We ran r2SCAN on Cu2F4O4PbSr3 in Amm2 and found that its mean interatomic distance between lead and its 8 nearest neighbouring atoms is 2.594 angstrom.